At the r2SCAN+U level, CsTlNiF6 (No. 74) shows a mean spins with what they induce (Ni) of 2 μB. At the r2SCAN level, Y2Zn3 (No. 71) shows a volume of 21.1 Å³ per atom.